DFT results

HSE gives Sr2FeAsO6 (No. 87) (spins alternating (101) planes) a photon energy at which the absorption coefficient reaches 10 μm⁻¹ of 4.089 eV, a power reflection coefficient at 589 nm of 15.78 %, a real part of the complex refractive index at 589 nm of 2.318, an extinction coefficient k at 589 nm of 0.000, a real part of the complex refractive index at 193 nm of 1.715 and an extinction coefficient k at 193 nm of 0.827. mBEEF gives CuGaO2 (No. 33) (-2.4% uniaxial strain along [001], other dimensions held) a photon energy at which the absorption coefficient reaches 10 μm⁻¹ of 2.303 eV, a power reflection coefficient at 589 nm of 15.52 %, a real part of the complex refractive index at 589 nm of 2.198, an extinction coefficient k at 589 nm of 0.424, a real part of the complex refractive index at 193 nm of 1.896 and an extinction coefficient k at 193 nm of 0.655. evGW0@r²SCAN gives ScBiO4 (Cmmm) (+1% biaxial strain in the (010) plane) a photon energy at which the absorption coefficient reaches 10 μm⁻¹ of 3.188 eV, a power reflection coefficient at 589 nm of 15.90 %, a real part of the complex refractive index at 589 nm of 2.326, an extinction coefficient k at 589 nm of 0.003, a real part of the complex refractive index at 193 nm of 2.138 and an extinction coefficient k at 193 nm of 0.537. r²SCAN gives chalcopyrite AgAlSe2 (-0.8% uniaxial strain along [110]) a photon energy at which the absorption coefficient reaches 10 μm⁻¹ of 3.297 eV, a power reflection coefficient at 589 nm of 21.81 %, a real part of the complex refractive index at 589 nm of 2.748, an extinction coefficient k at 589 nm of 0.107, a real part of the complex refractive index at 193 nm of 2.497 and an extinction coefficient k at 193 nm of 1.602. Measurements on unstrained AgAlSe2 (chalcopyrite, I-42d) find a refractive index of 2.47. r²SCAN gives KTlBa2Br6 (R3) a photon energy at which the absorption coefficient reaches 10 μm⁻¹ of 4.911 eV, a power reflection coefficient at 589 nm of 8.152 %, a real part of the complex refractive index at 589 nm of 1.799, an extinction coefficient k at 589 nm of 0.000, a real part of the complex refractive index at 193 nm of 1.988 and an extinction coefficient k at 193 nm of 1.061. r²SCAN+D3(BJ) predicts that Ga2Al3B3N8 (No. 187) has a photon energy at which the absorption coefficient reaches 10 μm⁻¹ of 3.603 eV, a power reflection coefficient at 589 nm of 13.94 %, a real part of the complex refractive index at 589 nm of 2.192, an extinction coefficient k at 589 nm of 0.023, a real part of the complex refractive index at 193 nm of 1.952 and an extinction coefficient k at 193 nm of 1.173. r²SCAN+D4 predicts that As2SSe2 (No. 12) (at 2 GPa) (remark: doubtful) has a photon energy at which the absorption coefficient reaches 10 μm⁻¹ of 1.225 eV and an extinction coefficient k at 589 nm of 2.001. HSE predicts that CsSrBi (No. 129) (at 3 GPa) has a photon energy at which the absorption coefficient reaches 10 μm⁻¹ of 2.417 eV, a power reflection coefficient at 589 nm of 26.30 %, a real part of the complex refractive index at 589 nm of 3.105, an extinction coefficient k at 589 nm of 0.038, a real part of the complex refractive index at 193 nm of 1.111 and an extinction coefficient k at 193 nm of 1.143. GGA-PBEsol predicts that Cs2Cu2ZrTe4 (C222) has a photon energy at which the absorption coefficient reaches 10 μm⁻¹ of 1.747 eV, a power reflection coefficient at 589 nm of 37.26 %, a real part of the complex refractive index at 589 nm of 3.375, an extinction coefficient k at 589 nm of 1.541, a real part of the complex refractive index at 193 nm of 1.857 and an extinction coefficient k at 193 nm of 1.845. BEEF-vdW predicts that argyrodite Li6PO5Cl has a photon energy at which the absorption coefficient reaches 10 μm⁻¹ of 6.767 eV, a power reflection coefficient at 589 nm of 6.484 %, a real part of the complex refractive index at 589 nm of 1.683, an extinction coefficient k at 589 nm of 0.000, a real part of the complex refractive index at 193 nm of 2.047 and an extinction coefficient k at 193 nm of 0.112. TPSS predicts that MgTe (Fm-3m) has a photon energy at which the absorption coefficient reaches 10 μm⁻¹ of 2.631 eV, a power reflection coefficient at 589 nm of 30.19 %, a real part of the complex refractive index at 589 nm of 3.439, an extinction coefficient k at 589 nm of 0.000, a real part of the complex refractive index at 193 nm of 1.349 and an extinction coefficient k at 193 nm of 2.696. B3LYP gives chalcopyrite ZnSnP2 (I-42d) (+2% biaxial strain in the (001) plane) a photon energy at which the absorption coefficient reaches 10 μm⁻¹ of 2.698 eV, a power reflection coefficient at 589 nm of 31.28 %, a real part of the complex refractive index at 589 nm of 3.529, an extinction coefficient k at 589 nm of 0.173, a real part of the complex refractive index at 193 nm of 1.881 and an extinction coefficient k at 193 nm of 2.826.